Simulation summary

1. hexagonal MoS$_{2}$ (P6$_{3}$/mmc), 2H phase, stretched in the [10$\bar{1}$0] direction, transverse and shear stresses relaxed: r²SCAN+rVV10 strain energy at 30% tensile strain 588.5 meV per atom
2. pristine monoclinic HfO$_{2}$($\bar{1}$11), F atom (in F3S; bonded to S) of reacted SF4 (split into F3S (on Hf and O) and F (on Hf)), adsorbed at an areal density of 0.76/nm²: HSE06 ΔSCF on r²SCAN+rVV10 geometries (remark: not checked against measurements; other products may be lower) F 1s BE shift from the 4-atom average of F bonded to S in gas-phase SF$_{4}$ -1.14 eV